Q: What does hybrid DFT (HSE06) give for ScPt6Ga (P4/mmm) (remark: without LO-TO splitting)?
A: The highest Γ-point phonon frequency is 258 cm-1.

Task: estimate the PET-OMAD-S (machine-learned potential) result for Sb1 Se1 Te1 Tl1 (R3m).
Answer: lowest Γ-point phonon frequency excluding acoustic modes (imaginary reported as negative) 49.65 cm-1

Task: estimate the PET-OMat-S (machine-learned potential) result for LaFeIrAsP (C222).
Answer: lowest Γ-point phonon frequency excluding acoustic modes (imaginary reported as negative) -37.29 cm-1

Q: What does HSE06@PBE give for KH2PO3Se (Cm) (+1.2% shear strain between [100] and [010])?
A: The computed E_gap is 5.13 eV.

Q: What does MGGAC give for C1 S2 (P4₂/mnm) (remark: doubtful)?
A: The electron band mass is 1.28 mₑ.

Q: What does HSE06+BSE give for Ge1 O3 Zr1 (Pm3̄m)?
A: The optical reflectivity at a wavelength of 589 nm is 26.01 % and the index of refraction n for 589 nm light is 3.081.

Task: estimate the DFT (LDA) result for LiAuSe (Cmcm) (remark: doubtful: it relaxed to a cell whose proportions differ from the given one's by over 8%).
Answer: mean atomic volume 23.2 Å³/atom

Q: What does HSE06+D3(BJ) give for O3 S1 (P2₁/c) (+2% strain applied along the [001] axis)?
A: The computed lowest direct band-gap energy E_dir is 7.628 eV.

Q: What does DFT (r2SCAN) give for Ir1 O6 Sc3 (R3̄) (+1% biaxial (0001) strain at constant perpendicular cell length)?
A: The computed E_gap is 2.41 eV.

Q: What does DFT-PBEsol give for Ag1 Co1 (P4/nmm)?
A: The elastic modulus C12 is 92.35 GPa, the elastic modulus C13 is 133.8 GPa, the elastic modulus C33 is 182.4 GPa, the elastic modulus C44 is 70.92 GPa, the largest on-site spin moment is 1.668 μB and the K_u is -1.268 MJ/m³.

Task: estimate the CHGNet 0.3.0 (machine-learned potential) result for AlInBi4Se8 (P2/m) (+1% uniaxial strain along [100]).
Answer: E_strained − E_unstrained 0.178 meV/atom and applied uniaxial stress (σ > 0 for tension) 0.199 GPa

Q: What does mBJ give for I1 O6 Sc1 Sn1 (P312) (remark: doubtful)?
A: The hole effective mass (harmonic mean over directions) is 1.203 mₑ.